First-principles data

According to ωB97M-V/SMD//B3LYP-D4, the nucleophilic cleavage by F⁻ of the Si–N bond in the Si(NHSiH3)3-NH2 cluster model of Si3N4 in aqueous media (associative attack at 1 molar etchant, with 3 more water molecules included explicitly) (remark: this method missed its lab check) has an electronic energy of the pre-reaction complex with respect to the separated reactants of -43.4 kJ/mol, a relative electronic energy of TS1 (Si–F bond forming, separated reactants = 0) of -25.8 kJ/mol, a relative electronic energy of the first intermediate (adduct, separated reactants = 0) of -42.2 kJ/mol, a ΔE(TS2, H transfer) relative to separated reactants of -34.3 kJ/mol, a ΔEel(separated reactants → adduct IM2) of -50.9 kJ/mol and a third-step (Si–N bond scission) transition-state electronic energy relative to the reactants at infinite separation of -8.0 kJ/mol.
According to a collision-limit estimate on ωB97M(2)//PBE0-D3(BJ), the gas-phase reaction SiF → Si + F (remark: not checked against measurements) has an upper-bound log10 k(p→∞) at 200 °C, with k in s⁻¹ of -49.0, an upper-bound log10 k(p→∞) at 300 °C, with k in s⁻¹ of -37.8 and an upper-bound log10 k(p→∞) at 400 °C, with k in s⁻¹ of -29.9.
At the scalar-relativistic Hartree-Fock level, the H + Pd system (two neutral atoms in free space) (lowest-lying state found, measured from the free-atom dissociation limit) (remark: not checked against measurements) shows an interaction energy ΔE_int at 0.6 Å of 56.26 eV, an interaction energy ΔE_int at 0.7 Å of 30.77 eV, an interaction energy ΔE_int at 0.8 Å of 16.94 eV, an interaction energy ΔE_int at 0.9 Å of 9.097 eV, an interaction energy ΔE_int at 1 Å of 4.519 eV and an interaction energy ΔE_int at 1.1 Å of 1.807 eV.
At the optB88-vdW//r2SCAN+rVV10 level, MoO2Cl2 adsorbed on a full inhibitor layer of 1-octanethiol (bound by OctSH + OH* → C8H17S* + H2O; 4.5 per nm²), less one molecule per cell, on amorphous Al2O3 with 7.2 OH per nm² (1.11 nm² cell) (remark: not checked against measurements; includes a rearrangement of the surface; one patch of a glass that a learned potential made; the slab has a lower form) shows a non-dissociative adsorption energy (negative if bound) of -0.81 eV.
At the r2SCAN level, polar o-ZrO2 with 12.5% of the cations replaced by Cr and 3.12% of the O sites left vacant as compensation (zero external stress, random alloy modelled by one Zr28Cr4O62 SQS) (remark: not checked against measurements) shows a unit-cell parameter a of 5.252 Å, a cell length b of 5.042 Å and a c lattice parameter of 5.090 Å.
According to HSE06 ΔSCF on r2SCAN geometries, a Ga atom (with a share of the trapped electrons; neighbours O at 1.85, 1.85 and 1.87 Å; nearest metal Zn at 2.55 Å; 1.63 Å from the defect) at an O vacancy (charge 0; the missing O was bonded to 1 Ga and 2 Zn; nearest metals Zn at 1.4 Å, Zn at 1.6 Å, Ga at 1.6 Å, Zn at 3.5 Å and Ga at 3.6 Å) in amorphous InGaZnO4 of low density (5.24 g/cm³) (remark: not checked against measurements; a learned potential made the glass) has a core-electron binding energy shift ΔCEBE of Ga 2p from the Ga mean in the defect-free film of -0.64 eV.
At the r2SCAN level, a Ga atom (bonded to 4 O; 3.48 Å from the defect) (the higher in coupling of 2 such) at interstitial H (charge +1; as a hydroxyl; nearest metals Zn at 2.3 Å, Zn at 2.3 Å, In at 2.6 Å, Ga at 2.8 Å and In at 3.0 Å) in amorphous oxide with a metal composition of In:Ga:Zn = 2:1:1 (remark: such values missed their lab check; a learned potential made the glass) shows a C_Q(⁷¹Ga) of 7.3 MHz and an electric field gradient asymmetry parameter of 0.68.
According to ωB97M-V//PBE0-D3(BJ), the gas-phase reaction SiMe3(NHSiMe3) + NH3 → SiMe2(NH2)(NHSiMe3) + CH4 has an enthalpy of reaction at 298 K of -66.4 kJ/mol, a reaction Gibbs energy, ΔrG, at T = 298 K and p = 1 bar of -64 kJ/mol, a reaction Gibbs energy, ΔrG, at T = 500 K and p = 1 bar of -63 kJ/mol and a reaction Gibbs energy, ΔrG, at T = 700 K and p = 1 bar of -61 kJ/mol.